Crystal & System & Theory & Remark & Core-level Hf 4f7/2 binding energy (from the vacuum level of the adsorbate-free surface, calibrated to one measured line) [eV] \\
\hline
fluorinated (001) surface of monoclinic HfO$_{2}$ with a bridging F coverage of 7.6 nm⁻² & surface Hf atom (bonded to 4 O, 2 F and H; 1.1 Å below the adsorbate-free surface's top heavy atom) beside intact adsorbed B2H6, areal coverage of 0.95 per square nanometer & r²SCAN ΔSCF on r²SCAN+rVV10 geometries & its lab check passed, but had no case like this; one of several forms of this termination; the surface is metastable, as it has a lower form; its calibration, in a metal, may not carry over; at best metastable, as a reacted form is lower; less sure for a transition metal in a compound & 22.72 \\